DFT results

crystal	symmetry	system	method	remark	result
CuPtF$_6$	No. 148	pressurized to 4 GPa	r2SCAN	doubtful: the cells may be in different spin or electronic states, so their differences needn't come from the stated change	magnetic moment per atom 0.12 μB per atom
gamma′-trinickel aluminide	-	under biaxial strain of +1% in the (001) plane	PET-OMat-S (machine-learned potential)	-	cell volume per atom 11.3 A^3/atom
Pb2ZnHgTe4	P2/m	at 1.5 GPa	PBEsol	-	calculated bandgap energy 0.00 eV
ZnIr$_4$Ca$_2$Si$_3$	No. 115	-	r2SCAN	-	mean density of states in a window of roughly ±0.2 eV centred on E$_F$ 0.299 states/eV per atom; G$_{VRH}$ 58.62 GPa; isotropic Young's modulus in the Voigt–Reuss–Hill (VRH) scheme 157.0 GPa; C11 244.6 GPa; C12 110.0 GPa; C13 129.8 GPa
LiNbO3-type NiTiO$_3$	-	-	MGGAC	not the ground state	calculated bandgap energy 2.26 eV
silver gallium diselenide	No. 72	-	HSE06	doubtful: it relaxed to a cell whose proportions differ from the given one's by over 8%	CBM effective mass 0.21 m_0
TiSc$_2$CaP$_4$	No. 10	-	MACE-MPA-0 (machine-learned potential)	-	G$_{VRH}$ 57.67 GPa; isotropic Young's modulus in the Voigt–Reuss–Hill (VRH) scheme 141.4 GPa; Poisson's ratio (Voigt–Reuss–Hill average) 0.226; polycrystalline longitudinal elastic wave velocity v$_l$ 7.035 km s⁻¹; v$_t$ (polycrystal) 4.187 km s⁻¹; θ$_D$ from the mean sound velocity 516.8 K
CdLuCsSe$_3$	No. 63	-	HSE06@PBE	-	calculated bandgap energy 2.98 eV
Nb3Cr8Zn	P3m1	-	PBEsol	-	mean density of states in a window of roughly ±0.4 eV centred on E$_F$ 0.945 states/eV per atom
Pb$_4$GeSTe$_4$	No. 107	-	HSE06	-	calculated lowest direct band-gap energy E$_{dir}$ 1.021 eV
Ti$_2$Hf$_4$SiGe$_3$	No. 38	-1.2% axial strain in the [100] direction	HSE06	-	cell volume per atom 17.6 A^3/atom
C$_{10}$H$_2$CuF$_{12}$O$_4$	No. 2	-	rVV10	-	largest local spin magnetic moment μ$_{spin}$ 0.591 μB
Mg3CdPbSeTe4	Cm	-	evGW0@r²SCAN	-	calculated bandgap energy 2.47 eV
CuRuSi2	P4/mmm	-	PBEsol	-	formation energy -0.21 eV atom⁻¹
MoMgBa$_2$O$_6$	No. 123	ordered, space group P4/mmm, 67% unlike pairs	PBEsol	-	total energy with respect to the Fm$\bar{3}$m-ordered phase 80.37 meV/atom
Li2HfF6	P-31m	at 6 GPa	HSE06	-	calculated bandgap energy 10.02 eV